Simulation summary

When Cd₂BiSbO₆ (R3̄) is calculated with LDA, the lowest optical phonon at the zone centre (negative if imaginary) is 70.90 cm⁻¹. We ran GGA-PBEsol on CaMnRhP₂ (I4̄m2) (+1% uniaxial deformation along [100], cell otherwise fixed) and found that its lowest optical phonon at the zone centre (negative if imaginary) is 177.0 cm⁻¹. When Al₃P₂N (P4̄m2) is calculated with PET-MAD-S 1.6 (machine-learned potential), the lowest optical phonon at the zone centre (negative if imaginary) is 104.7 cm⁻¹, the mean lattice thermal conductivity at 300 K is 33.66 W/(m K), the lattice thermal conductivity across the c axis at 300 K is 38.25 W/(m K), the lattice thermal conductivity along the c axis at 300 K is 24.50 W/(m K) and the mean lattice thermal conductivity at 300 K with a single isotope of each element is 33.67 W/(m K). We ran GGA-PBEsol on SrRu₂GeAs (I4mm) (biaxial ε∥ = +2%, (001) plane) and found that its lowest optical phonon at the zone centre (negative if imaginary) is 114.6 cm⁻¹. When Ge₅SSe₃Te (R3m) (at 1.5 gigapascals) is calculated with MACE-MPA-0 (machine-learned potential) (remark: doubtful: this method may have relaxed the cell to another structure than the given one), the lowest optical phonon at the zone centre (negative if imaginary) is -43.18 cm⁻¹. When InGa₂B₂P₅ (R3m) (at 1.5 gigapascals) is calculated with SevenNet-0 (machine-learned potential), the lowest optical phonon at the zone centre (negative if imaginary) is 28.72 cm⁻¹. When Hg₆ZnS₂Se₅ (R3m) (shear strain of +1.12% between the [0001] and [11̄00] directions) is calculated with r²SCAN, the lowest optical phonon at the zone centre (negative if imaginary) is 13.28 cm⁻¹. When InAl3P3Sb (P3m1) is calculated with SevenNet-0 (machine-learned potential), the lowest optical phonon at the zone centre (negative if imaginary) is 47.86 cm⁻¹. We ran GGA-PBEsol on HgCrF₆ (R3̄) and found that its lowest optical phonon at the zone centre (negative if imaginary) is 94.99 cm⁻¹. We ran PET-MAD-S 1.6 (machine-learned potential) on Li2Hg2PSb (R3m) (-1.5% uniaxial strain along [1-100], other dimensions held) and found that its lowest optical phonon at the zone centre (negative if imaginary) is 23.30 cm⁻¹. When IrAgSn₄ (P4/mmm) is calculated with PET-OMat-S (machine-learned potential), the lowest optical phonon at the zone centre (negative if imaginary) is 43.27 cm⁻¹. When In₂PBi (I4̄2d) (in the In₂AsBi lattice) is calculated with GGA-PBEsol, the lowest optical phonon at the zone centre (negative if imaginary) is 36.59 cm⁻¹. We ran GGA-PBEsol on CsKRb₂Te₂ (P3̄m1) and found that its lowest optical phonon at the zone centre (negative if imaginary) is 40.28 cm⁻¹, its mean electronic relative permittivity is 4.568 and its long-wavelength refractive index (mean over directions) is 2.137. We ran HSE on BaYNi₂Si₂ (P4mm) (remark: doubtful: it relaxed to a cell whose proportions differ from the given one's by over 8%) and found that its lowest optical phonon at the zone centre (negative if imaginary) is 82.40 cm⁻¹. When Ba₂AuAs (Fm3̄m) is calculated with r²SCAN, the lowest optical phonon at the zone centre (negative if imaginary) is 56.50 cm⁻¹. When VSi2C3 (P3m1) is calculated with PET-OMat-S (machine-learned potential), the lowest optical phonon at the zone centre (negative if imaginary) is 134.9 cm⁻¹. When KLiO (P4/nmm) is calculated with GGA-PBEsol, the lowest optical phonon at the zone centre (negative if imaginary) is 124.9 cm⁻¹, the mean electronic relative permittivity is 3.214, the long-wavelength refractive index (mean over directions) is 1.793 and the birefringence (extraordinary less ordinary index) is 0.021. When Co₂NiSn₃ (C2/m) is calculated with GGA-PBEsol, the lowest optical phonon at the zone centre (negative if imaginary) is -48.96 cm⁻¹. When GaAl2As2Sb (Imm2) (+1.2% biaxial strain in the (010) plane) is calculated with GGA-PBEsol, the lowest optical phonon at the zone centre (negative if imaginary) is 67.92 cm⁻¹, the mean lattice thermal conductivity at 300 K is 26.80 W/(m K) and the mean lattice thermal conductivity at 300 K with a single isotope of each element is 27.17 W/(m K). We ran r²SCAN on Nb₂Ta (C2/m) (uniaxial strain ε = +1.5% along [100]) and found that its lowest optical phonon at the zone centre (negative if imaginary) is 146.3 cm⁻¹. When Ti2InC (P63/mmc) (-2.25% uniaxial strain along [0001], other dimensions held) is calculated with PET-OMat-S (machine-learned potential), the lowest optical phonon at the zone centre (negative if imaginary) is 68.99 cm⁻¹. We ran GGA-PBEsol on Nb₄RuAlC₂ (P6̄m2) and found that its lowest optical phonon at the zone centre (negative if imaginary) is 69.00 cm⁻¹. When Hf₂Mn₃Ga (R3̄m) (biaxial ε∥ = -0.5%, (0001) plane) is calculated with GGA-PBEsol, the lowest optical phonon at the zone centre (negative if imaginary) is 112.7 cm⁻¹. When Mg₂OS (Pmmn) (at 2 gigapascals) is calculated with GGA-PBEsol, the lowest optical phonon at the zone centre (negative if imaginary) is 121.0 cm⁻¹, the mean lattice thermal conductivity at 300 K is 10.11 W/(m K) and the mean lattice thermal conductivity at 300 K with a single isotope of each element is 10.46 W/(m K).